PBEsol run on SrMg2Te3 (P-3m1) finished: atomic volume = 29 Å^3/atom
PBEsol run on Cu7AuIn (Imm2) finished: E_f = 0.0 eV per atom